Calculated properties

Zr3TiTe8 [P2/m] was studied in PBE+D3(BJ), where its Zr–neighbour distance averaged over the 6 closest atoms equals 2.870 Å.
Within PBEsol, HfZr2In3C6 [No. 6] is found to have a Zr–neighbour distance averaged over the 6 closest atoms of 2.322 Å and a Hf–neighbour distance averaged over the 6 closest atoms of 2.316 Å.
Zr6CN5 [No. 12] was studied in r²SCAN, where its Zr–neighbour distance averaged over the 6 closest atoms equals 2.305 Å.
ZrSnGeSiO8 [No. 2] was studied in PBEsol, where its Zr–neighbour distance averaged over the 6 closest atoms equals 2.082 Å.
Within PBE, m-Li2ZrO3 is found to have a Zr–neighbour distance averaged over the 6 closest atoms of 2.110 Å.
Within r²SCAN, HfZrTi2NbN5 [No. 44] is found to have a Zr–neighbour distance averaged over the 6 closest atoms of 2.236 Å.
Within PBEsol, HfZrTi4N6 [No. 6] is found to have a Zr–neighbour distance averaged over the 6 closest atoms of 2.209 Å and a Hf–neighbour distance averaged over the 6 closest atoms of 2.173 Å.
Within PBEsol, ZrGeO4 [C2/m] is found to have a Zr–neighbour distance averaged over the 6 closest atoms of 2.097 Å.